Computed values

With LAK ΔSCF on r²SCAN geometries, we obtain for a Zn atom (neighbours O at 1.98, 2.04, 2.09 and 2.14 Å; nearest metal Zn at 2.90 Å; 1.67 Å from the defect) at an O vacancy (charge +2; the missing O was bonded to 2 Ga and 1 Zn; nearest metals Zn at 1.7 Å, Ga at 2.6 Å, Ga at 2.8 Å, Ga at 3.6 Å and Ga at 3.7 Å) in low-density amorphous InGaZnO4 (5.24 g/cm³) (remark: not checked against measurements; a learned potential made the glass; includes a lasting rearrangement of the glass; without the cell's charged background, about 0.2 eV higher per unit of positive charge) a XPS chemical shift ΔEb of the Zn 2p level relative to its mean in the defect-free film of 0.90 eV.